DFT results

Q: What does DFT-r2SCAN give for monoclinic BaPdSe₂O₆ [No. 15]?
A: The electron effective mass along [010] is 1.2 m0.

Task: estimate the DFT-r2SCAN result for SrLa2IrO6 [P21/c].
Answer: electron effective mass along [010] 5.2 m0 and effective electron mass at 15° to the a* axis 22 m0

Task: estimate the DFT-r2SCAN result for tetragonal AlInMnS₄ [No. 82].
Answer: electron effective mass in the ab plane 1.1 m0 and electron effective mass me* along the c direction 0.96 m0

Q: What does r2SCAN+rVV10 give for monoclinic In₅CuTe₈ [No. 5]?
A: The me* at 13° from c is 0.15 m0, the effective electron mass at 13° to the a* axis is 0.16 m0 and the electron effective mass along [010] is 0.18 m0.